DFT results

| Crystal | Space group | Functional | Calculated onset above band gap [eV] | Onset of direct absorption at 10 per μm [eV] | Direct absorption at 589 nm [per μm] | Efficiency of an ideal solar cell 0.5 μm thick by direct absorption [%] |
|---|---|---|---|---|---|---|
| AgZn<sub>2</sub>BO<sub>4</sub> | I-42m | r2SCAN shifted to the HSE06 gap | 1.01 | 4.32 | 0.00 | 1.9 |